wurtzite ZnO [P63mc], Rh on Zn's site, charge +1, spin 1, about C3v symmetry, nucleus: Zn with 4 O at 1.96 to 1.97 Å, 3.34 Å from the atom with the most spin, mean of 6 alike | DD-PBE0 on HSE06 geometries (remark: the isotropic part lacks core polarization) | isotropic hyperfine coupling constant of ⁶⁷Zn: 1.05 MHz | axial hyperfine parameter b(⁶⁷Zn) (where A∥ = a + 2b): -0.41 MHz